Calculated properties

Calculations on a (100)-oriented surface of tetragonal WRuNi2 (space group I-4m2, #119) (5.5 Å film) with DFT (r2SCAN) yield a work function of 4.67 eV.

Calculations on neutral cobalt on the nickel site (Co(Ni)) (site 3 of 3) in hexagonal CoNi7 (space group P-6m2, #187) (24-atom cell, Ni-rich) with DFT (PBEsol) yield a defect formation energy of -0.27 eV.

Calculations on a neutral missing copper atom (v(Cu)) in tetragonal AgCu2Zn3 (space group P4/mmm, #123) (24-atom cell) with r2SCAN+rVV10 yield a density of states within about 0.4 eV of the Fermi level of 0.249 states/eV per atom.

With PET-OMat-S (machine-learned potential), we obtain for monoclinic AuCu2Ag4In2 (space group Cm, #8) a transverse speed of sound in a polycrystal of 1.220 km/s and an elastic Debye temperature of 158.8 K.

With PET-MAD-S 1.6 (machine-learned potential), we obtain for a (010)-oriented surface of orthorhombic TiTaMo3 (space group Fmm2, #42) (9.1 Å film) a surface energy of 2.64 J/m².

Calculations on CaNbO4 (space group P-1) with DFT (r2SCAN) (remark: doubtful) yield a hole mass (harmonic mean over directions) of 3.768 m_e.

Calculations on a (100)-oriented surface of tetragonal perovskite CsSrCl3 (3.9 Å film) with HSE12s yield an electron affinity of 1.92 eV.

Calculations on a (110)-oriented surface of L21 ScPt2In (9.2 Å film) with DFT (r2SCAN) yield a surface energy of 1.14 J/m².

Calculations on cubic Rb2LiHgF6 (space group Fm-3m, #225) with SevenNet-0 (machine-learned potential) yield a shear modulus (Hill average) of 11.97 GPa, a Young's modulus (Hill average) of 32.07 GPa, an elastic constant C11 of 42.99 GPa, an elastic constant C12 of 28.58 GPa, an elastic constant C44 of 16.82 GPa and a Poisson's ratio (Hill average) of 0.340.

With vdW-DF-C09, we obtain for IrBi2 (space group C2/m) a density of states within about 0.2 eV of the Fermi level of 0.503 states/eV per atom.

With DFT (r2SCAN), we obtain for tetragonal VFe4Pt5 (space group P4/mmm, #123) a volume of 13.9 Å³ per atom.

Calculations on a (110)-oriented surface of tetragonal Hf5Rh4Cu (space group P4/mmm, #123) (4.6 Å film) with optB88-vdW yield a computed band gap of 0.00 eV.

With hybrid DFT (HSE06), we obtain for cobalt at the platinum position (Co(Pt)) (6-fold site) in rhombohedral RbPt2S3 (space group R-3m, #166) (1 in 8) (remark: doubtful: it includes the strain energy of another functional's geometry) a substitution energy of 1.11 eV.

Calculations on Mg4La4Zn3CdIn4 (space group P-43m) with r2SCAN+D3(BJ)+SOC yield a volume of 24.4 Å³ per atom.

With DFT (r2SCAN), we obtain for a (100)-oriented surface of tetragonal HfPt2Si2 (space group I4/mmm, #139) (5.9 Å film) a surface energy of 1.47 J/m².

Calculations on Ca substituting for Eu in EuNiSi2 (space group Cmcm) (1 in 8) with DFT (PBEsol) (remark: not the ground state) yield a density of states within about 0.4 eV of the Fermi level of 1.636 states/eV per atom, a spin polarisation near the Fermi level of 74.19 %, a net spin moment of the cell of 46.84 μB and a largest spin moment on one atom of 6.584 μB.

Calculations on the (11-20) surface of CuAlSe2 (space group R3m) (7.9 Å film) with hybrid DFT (HSE06) (remark: doubtful: it includes the strain energy of another functional's geometry) yield a surface energy of 0.22 J/m².

In the lab, Hg3AsS4Br (P63mc) shows a = 7.43, c = 9.364 Å (hexagonal). Calculations on Hg3AsS4Br (space group P63mc) with DFT (r2SCAN) yield a lattice constant a of 7.505 Å and a lattice constant c of 9.627 Å.

Calculations on hexagonal Zr4RuAlC2 (space group P-6m2, #187) with PET-OMat-S (machine-learned potential) yield a volume of 16.6 Å³ per atom.

Calculations on the (001) surface of Ru4Ir4Ni (space group I4/mmm) (7.5 Å film) with DFT (PBEsol) yield a density of states within about 0.2 eV of the Fermi level of 1.222 states/eV per atom.

Calculations on orthorhombic BaEr2NiO5 (space group Immm, #71) with DFT (r2SCAN) yield a net moment of 0.89 μB per atom.

Calculations on Cr4AgZnTe4Se4 (space group Imm2) with DFT (PBEsol) yield a density of states within about 0.4 eV of the Fermi level of 0.284 states/eV per atom, a spin polarisation near the Fermi level of 55.56 %, a largest spin moment on one atom of 2.926 μB and an energy of mixing from Cr4AgZnTe8 and Cr4AgZnSe8 in the F-43m structure of 18.69 meV/atom.

Calculations on orthorhombic Cu3Pt2Ag4 (space group Fmm2, #42) with DFT (r2SCAN) yield a volume of 15.0 Å³ per atom.

Calculations on a neutral missing silicon atom (v(Si)) (next to 2 Si) in triclinic La3PtSi3 (space group P-1, #2) (28-atom cell) with hybrid DFT (HSE06) yield a density of states within about 0.4 eV of the Fermi level of 0.583 states/eV per atom.

Calculations on cubic In3Sn (space group Pm-3m, #221) with DFT (LDA) (remark: doubtful: it includes the strain energy of another functional's geometry) yield an energy of formation of 0.02 eV per atom.

With hybrid DFT (HSE06), we obtain for UB2C (space group Pmma) a density of states within about 0.4 eV of the Fermi level of 0.618 states/eV per atom.

When undoped NiMoO4 (C2/m) is measured, the band gap is 2.2 eV. Calculations on Ga substituting for Ni (site 1 of 2) in alpha-NiMoO4 (space group C2/m) (1 in 4) with hybrid DFT (HSE06) yield a computed widest gap near the Fermi level of 3.239 eV, a computed gap between filled and empty levels of 0.000 eV, a net spin moment of the cell of 5 μB and a largest spin moment on one atom of 1.730 μB.

Calculations on a (110)-oriented surface of tetragonal Ca4Mg (space group I4/m, #87) (20.3 Å film) with rev-vdW-DF2 (remark: doubtful: it includes the strain energy of another functional's geometry) yield a surface energy of 0.58 J/m².

Calculations on a (100)-oriented surface of tetragonal Zn2SnSiAs4 (space group I-42m, #121) (8.5 Å film) with DFT (r2SCAN) yield a computed band gap of 0.28 eV.

With DFT (r2SCAN), we obtain for monoclinic Zr4Zn2In5 (space group P2/m, #10) an energy of formation of -0.40 eV per atom.

With DFT (PBEsol), we obtain for Mg2Sc2Co (space group I4/mmm) a density of states within about 0.2 eV of the Fermi level of 0.595 states/eV per atom, a spin polarisation near the Fermi level of 0.17 % and a largest spin moment on one atom of 0.671 μB.

Calculations on a thin (11-20)-oriented layer of SrRh2Zn (about 11 Å thick (on the ordered crystal's own axes), with Ir for the outermost Rh) with HISS yield a density of states within about 0.2 eV of the Fermi level of 0.438 states/eV per atom.